Compound  Space group  Method  Result
SrCa2YRh  P4/mmm  r²SCAN  ρλ product along the least favorable axis 31.0 ×10⁻¹⁶ Ω m²; transport spin polarization -34 %
Y8CuGa2  C2/m  r²SCAN  ρλ product along the least favorable axis 65.0 ×10⁻¹⁶ Ω m²